According to r²SCAN, B4La2O9 (P-1) has a computed minimum direct energy gap of 5.30 eV.

At the HSE level, Mg2O6VW (P2_1/c) shows a computed minimum direct energy gap of 1.53 eV.

At the HSE level, CaGa3LaOS6 (P2_1) shows a computed minimum direct energy gap of 3.83 eV and a computed band gap with SOC of 3.80 eV.

According to HSE, Rb2CaCdBr6 (P21/c) has a computed minimum direct energy gap of 4.60 eV, a computed band gap with SOC of 4.42 eV and a computed smallest same-k valence-to-conduction gap with SOC of 4.49 eV.